Calculated properties

DFT (r2SCAN) run on Mn at the Σ = 9 (221)[1-10] symmetric tilt grain boundary in bcc Mo, on Mo sites, solute coverage 3.36 atoms/nm² (remark: the functionals differ on the solute's moment) finished: Mn impurity moment = 2.29 μ_B
DFT (LDA) run on Mn substituting for Ti at the (101) twin boundary in C54 TiSi2, coverage of 2.49 solute atoms per nm², with c the longest axis and a the shortest (remark: the functionals differ on the solute's moment) finished: Mn impurity moment = 0.28 μ_B